[r²SCAN+rVV10] uncovered (111) face of iridium, band of the symmetric Co-C stretch of CH bonded to two C and Co (one mode per cell) at the reacting site after the step CoCp(CO)2 → Co(C5H5)(CO)* + CO*, cell covering 1.0 square nanometres (remark: the product may have lower forms): mean internuclear distance r of the bonds taking part in the stretch = 2.063 Å, longitudinal Cartesian force constant between the bonded atoms = 5.3 eV/Å², band composition (share of the assigned motion) = 47 %
[HSE06 on r²SCAN geometries] amorphous In-Zn-O with In:Zn = 2:1, O atom (bonded to 4 In; 3.09 Å from the defect) at an O vacancy (charge +2; the missing O was bonded to 3 In and 1 Zn; nearest metals In at 2.3 Å, In at 2.3 Å, In at 2.6 Å, Zn at 2.7 Å and In at 3.3 Å) (remark: such values missed their lab check; a learned potential made the glass; includes a lasting rearrangement of the glass): NQCC C_Q for ¹⁷O = 2.63 MHz
[r²SCAN+rVV10] Cl-passivated Ge(001)-(2×1), reaction PH3(g) + Cl* → PH2* + HCl(g) (exchange with a surface group; the two bonds swap partners) at a surface Sn atom next to Ge, cell cross-section 2.56 nm² parallel to the surface (remark: not checked against measurements): transition-state energy relative to the adsorbed state = 0.76 eV, transition-state energy relative to the separated reactants = 0.46 eV, activation energy of the reverse reaction starting from the adsorbed products = 0.39 eV, Ea,overall incl. desorption (largest energy increase from any state to a later one) = 0.76 eV
[HSE06 on r²SCAN geometries] amorphous In-Ga oxide (In:Ga = 1:5), metal with a share of the trapped electrons at interstitial H (charge -1; with two electrons trapped on metals) (remark: such values missed their lab check, which had only other elements; a learned potential made the glass; some sites may ionize in a larger cell; most sites include a lasting rearrangement of the glass; most sites are probably less stable than at charge +1): site-averaged magnitude of C_Q for ¹¹⁵In (23 sites with In in that position) = 348 MHz, ¹¹⁵In nuclear quadrupole coupling constant C_Q (absolute value, minimum over 23 indium sites) = 194 MHz, largest ¹¹⁵In NMR quadrupolar coupling magnitude C_Q among 23 sites where the atom in question is indium = 506 MHz, standard deviation (1σ) of the magnitude of the ¹¹⁵In quadrupolar coupling constant C_Q over 23 In sites = 72 MHz, ¹¹⁵In NMR quadrupolar coupling magnitude abs(C_Q), averaged over the 3 sites with 3 In–O bonds each = 353 MHz, ¹¹⁵In NMR quadrupolar coupling magnitude abs(C_Q), averaged over the 16 sites with 4 In–O bonds each = 363 MHz
[r²SCAN ΔSCF on r²SCAN+rVV10 geometries] bare β-Si3N4(0001), surface Si atom (bonded to 4 N; 0.6 Å below the adsorbate-free surface's top heavy atom) beside reacted MoF6 (split into F3Mo (on N) and 3 × F (on Si)), coverage 0.67 per nm² (remark: its lab check passed, but had no case like this; the surface is metastable, as it has a lower form; other products may be lower): EB(Si 2p3/2) (adsorbate-free surface E_vac = 0, calibrated to one experimental line) = 107.63 eV, Si 2p3/2 CLS relative to the substrate component = 0.82 eV, initial-state component of the Si 2p3/2 binding energy shift with respect to the substrate line = 1.12 eV, ΔBE_final(Si 2p3/2) vs. substrate peak = -0.30 eV
[r²SCAN] corundum (Al2O3), Si–Si defect pair (Si_{Al}–Si_{Al}), charge -2, C3 symmetry, local vibrational mode: the highest of 2, 2-fold degenerate (remark: its lab check passed, but had no case like this): ν_harm = 977 1/cm, harmonic wavenumber for ²⁸Si → ³⁰Si isotopic substitution at the Si atom of the defect = 966 1/cm
[r²SCAN] beta-Ga2O3, N–S defect pair (N_{O}–S_{O}), charge state +3, at the O site coordinated by 3 Ga at 1.84–1.94 Å (remark: such values missed their lab check, which had only other elements): initial-state Ga 2p core-level binding energy shift relative to the pristine crystal for an atom 3.5 Å from the defect center = 1.42 eV, initial-state Ga 2p core-level binding energy shift relative to the pristine crystal for an atom 4.5 Å from the defect center = 1.32 eV
[HSE] zinc blende ZnSe (F-43m), P-for-Se substitution (P_{Se}), net spin moment: 0 μB for charge +1, 1 μB for charge 0 (remark: such values missed their lab check): Franck–Condon relaxation energy in charge state 0 after a vertical transition from charge state +1 = 2.54 eV
[DD-PBE0 on HSE06 geometries] monoclinic HfO2 (P21/c), Ca–F defect pair (Ca_{Hf}–F_{O}), charge 0, spin 1/2, on the O site with 3 Hf at a mean 2.08 Å, about C1 symmetry, nucleus: Hf with 7 O at 1.98 to 2.30 Å, 2.12 Å from the atom with the most spin (remark: this charge is never the stable one): spin density integrated over the atom's Voronoi cell = -0.011 electrons
[r²SCAN molecular dynamics] initially clean Al(111) with 1.2 Br atoms added per nm², recoil ejection of AlBr from the surface, 0.83 nm² cell, 0 K, one simulation of a 2.963 eV kick along the outward normal to the whole AlBr unit, which is anchored by 6 Al-Al bonds and whose Al sits 2.37 Å below the top atom: net restoring force F acting on the recoiling AlBr at 23.37 fs = 0.51 eV/Å, net restoring force F acting on the recoiling AlBr at 46.72 fs = 1.03 eV/Å, net restoring force F acting on the recoiling AlBr at 70.09 fs = 1.49 eV/Å, net restoring force F acting on the recoiling AlBr at 101.26 fs = 1.38 eV/Å, net restoring force F acting on the recoiling AlBr at 144.11 fs = 0.77 eV/Å, net restoring force F acting on the recoiling AlBr at 202.55 fs = 0.31 eV/Å
[PBEsol on HSE06 geometries] monoclinic ZrO2 (P21/c), Cl on O's site next to Ta on Zr's site, charge 0, spin 1, on the O site with 3 Zr at a mean 2.09 Å, about C1 symmetry, nucleus: Zr with 7 O at 2.05 to 2.28 Å, 3.19 Å from the atom with the most spin (remark: hardly checked against measurements for such a metal; the isotropic part is numerically unsure by about 3 MHz; the isotropic part lacks core polarization): isotropic ⁹¹Zr HFCC = 3.04 MHz
[TASK on r²SCAN geometries] InGaZnO4:La (R3m, 11.1% substitution on the Ga site, [La] = 1.4×10²¹ cm⁻³), gallium and zinc occupying different crystal layers, neutral dopant superlattice, r2SCAN cell parameters of the undoped host, SOC excluded (remark: not checked against measurements): ratio of doped to pristine conduction band velocity where EF would lie with one electron per dopant, corrected for the array's zone folding = 1, unfolded CB spectral weight at EF assuming 1 e⁻ per dopant = 91 %, La-projected weight of the conduction band at the EF expected for one electron per dopant = 1.9 %, fraction of the conduction band on the replaced host atom prior to doping, at the filling level for one electron per dopant = 2.1 %
[rev-vdW-DF2] H2O2(ads) → OOH(ads) + H(ads) on Mo(110) at a CH2CHCH2 precoverage of 2.7 nm⁻², 1.12 nm² of surface per periodic cell (remark: this method missed its lab check on clean surfaces' barriers; only an estimate, as no saddle converged; a reactant or product has no intact minimum; the clean surface's value is doubtful): transition-state energy relative to that on the clean surface, both referenced to the gas phase = 0.35 eV
[r²SCAN] Ge (Fd-3m), helium interstitial at the Lomer edge dislocation, Burgers vector 1/2⟨110⟩, line along ⟨110⟩, glide plane (001), core structure: 5/7 ring, one defect per 16.1 Å of line (remark: this method missed its lab check in Si; the clean dislocation would itself be charged; the crystal between the cell's cores is strongly sheared): defect–dislocation interaction energy at defect charge q = 0, with attraction counted as positive = 0.56 eV
[B3LYP-D4/C-PCM] third intermediate in the aqueous oxidation of the Ge-Si bond of GeH(OH)2-SiH3 (a cluster model of SiGe) by H2O2 with HF, 3 further explicit waters, etchant at 1 mol/L, its parts already together, multistep oxidation; at this point: with the bond broken and nothing in its place: length of the Ge–Si bond to the leaving group = 5.971 Å
[HSE] zircon-type ZrSiO4, P–H defect pair (P_{Si}–H_{i}), most stable configuration of each charge state (remark: the pair may not be bound; not checked against measurements): ε(+2/0) − E_VBM at ΔV/V = -1.5% (hydrostatic) = 4.282 eV, ε(+2/0) − E_VBM at ΔV/V = +1.5% (hydrostatic) = 4.308 eV, (+2/0) charge transition level above the VBM at -2% biaxial strain in the (001) plane = 4.224 eV, (+2/0) charge transition level above the VBM at +2% biaxial strain in the (001) plane = 4.349 eV, CTL (+2/0) from the valence band edge at -1% strain, [100] uniaxial loading, most favourable orientation = 4.290 eV, CTL (+2/0) from the valence band edge at +1% strain, [100] uniaxial loading, most favourable orientation = 4.323 eV
[PBEsol on HSE06 geometries] alpha-quartz SiO2, As–Sn defect pair (As_{Si}–Sn_{Si}), charge 0, spin 1/2, about C1 symmetry, nucleus: O with 1 Si at 1.63 Å and 1 As at 1.83 Å, 1.83 Å from the atom with the most spin (remark: this charge is never the stable one): isotropic part of the ¹⁷O hyperfine tensor = -122 MHz, anisotropic ¹⁷O hyperfine coupling constant b (A∥ = a + 2b) = -35.3 MHz, ¹⁷O nuclear quadrupole coupling e²Qq/h = -5.69 MHz, spin density integrated over the atom's Voronoi cell = 0.215 electrons
[rev-vdW-DF2] unpassivated (110) face of rutile-structured TiO2, ordered monolayer of the carboxylic acid C3H6O2 (R-COOH → RCOO* + H*, R = ethyl, H* on a surface anion) (remark: not checked against measurements; sensitive to the slab's thickness; a small difference, which magnifies errors; at one density or more, protons moved, so the layer isn't quite the equation's product): energy change per molecule added on taking the packing density from 2.61 to 3.49 per nm² (negative if energy is released) = -1.4 eV
[HSE06 on r²SCAN geometries] AlN (P63mc), Co substituting for Al at an a-type threading edge dislocation (TED), Burgers vector 1/3⟨11-20⟩, line along [0001], glide plane (1-100), core structure: 4 ring, one defect per 10.0 Å of line (remark: the same calculation in r2SCAN missed its lab check in Si; the clean core has a lower form, which was corrected for): defect–dislocation interaction energy at defect charge q = -1, with attraction counted as positive = 1.27 eV, defect–dislocation interaction energy at defect charge q = +1, with attraction counted as positive = 1.40 eV, defect–dislocation interaction energy at defect charge q = 0, with attraction counted as positive = 1.22 eV
[r²SCAN on HSE06 geometries] diamond (C), substitutional Au atom (Au_{C}), charge +1, spin 1, about C3v symmetry, nucleus: C with 4 C at 1.52 to 1.55 Å, 3.94 Å from the atom with the most spin, mean of 6 alike: spin density integrated over the atom's Voronoi cell = 0.035 electrons
[HSE] cubic GaAs, Rh-for-Ga substitution (Rh_{Ga}), most stable configuration of each charge state: ΔE_form at ε_vol = -1.5% (hydrostatic), q = +1, EF at VBM = -21 meV, ΔE_form at ε_vol = +1.5% (hydrostatic), q = +1, EF at VBM = 20 meV, change in defect formation energy at -2% biaxial strain in the (001) plane, most favorable orientation, charge state +1, Fermi level at the VBM = -79 meV, change in defect formation energy at +2% biaxial strain in the (001) plane, most favorable orientation, charge state +1, Fermi level at the VBM = 96 meV, ΔE_form (-1% strain, uniaxial stress ∥ [110], q = +1, EF at VBM, most stable orientation) = 31 meV, ΔE_form (+1% strain, uniaxial stress ∥ [110], q = +1, EF at VBM, most stable orientation) = -10 meV
[LAK on r²SCAN geometries] BAs (F-43m) with Zn on 6.25% of the B sites (2.3×10²¹ cm⁻³), periodic array of neutral dopants, at the undoped r2SCAN lattice, no spin-orbit coupling (remark: the same calculation in HSE06 missed its lab check): optical mass m_opt of the pristine host in the rigid-band approximation (RBA) at equivalent hole doping = 0.388 mₑ, unscreened ħω_p (undoped host, rigid bands, same hole concentration) = 2.85 eV
[RPBE on r²SCAN+rVV10 geometries] tetragonal (P4mm) PbZr0.5Ti0.5O3(001) sandwiched between short-circuited Au(001) electrodes, 17 cation planes, (Zr,Ti)O2-terminated ordered alloy, face-centred cubic Au strained to fit the film, abrupt monodomain (remark: the same calculation in HSE06 missed its lab check; sensitive to the k-mesh): φBn at the interface where P points from the electrode into the film = 1.81 eV, electron Schottky barrier height with polarization pointing toward the interface = 0.65 eV, hole barrier Φh at the interface with negative bound polarization charge = 0.70 eV, EF − EV at the interface that the polarisation points towards = 1.86 eV
[DD-PBE0 on HSE06 geometries] hafnon (HfSiO4), Sc-for-Hf substitution (Sc_{Hf}), charge 0, spin 1/2, about C1 symmetry, nucleus: O with 1 Si at 1.65 Å and 2 Hf at 2.18 to 2.27 Å, 2.45 Å from the atom with the most spin (remark: a lower, rearranged state exists): isotropic part of the ¹⁷O hyperfine tensor = -32.2 MHz, anisotropic ¹⁷O hyperfine coupling constant b (A∥ = a + 2b) = -32.6 MHz, ¹⁷O nuclear quadrupole coupling e²Qq/h = 2.94 MHz, spin density integrated over the atom's Voronoi cell = 0.191 electrons